## SrPd2As2 (strontium palladium arsenide) (No. 129), neutral Pd vacancy (V(Pd)) (5-fold site), 30-atom supercell
DFT (PBE) results
average DOS within approximately ±0.4 eV of the Fermi level: 0.494 states/eV per atom

## HfZrO4 (P21/c)
DFT (PBEsol) results
calculated bandgap: 3.70 eV

## Hf3NbO8 (hafnium niobium oxide) (No. 121), neutral O vacancy (V(O)) (4-fold site), relative to the pure elements, supercell of 24 atoms
DFT (PBEsol) results
remark: doubtful: it includes the strain energy of another functional's geometry
ΔEf: 5.44 eV

## (10-10) ordered Mg0.5Zn0.5Se surface (No. 186), 10.8 Å thick
HSE06 hybrid DFT results
calculated bandgap: 2.39 eV

## ZrTiO4 (Pc)
SevenNet-0 (machine-learned potential) results
mean atomic volume: 11.3 Å3/atom

## Sr3MgSe4 (strontium magnesium selenide) (No. 221)
rev-vdW-DF2 results
reciprocal of the direction-averaged inverse hole effective mass: 0.268 m_e

## MoSiC2 (No. 156)
DFT (PBEsol) results
mean atomic volume: 11.5 Å3/atom

## hcp Rh (P63/mmc), (11-20) surface, 6.8 Å film
DFT (PBE) results
mean distance to the closest neighbouring atom: 2.620 angstrom
film thickness (nucleus to nucleus): 5.205 angstrom
separation of the closest pair of atoms: 2.603 angstrom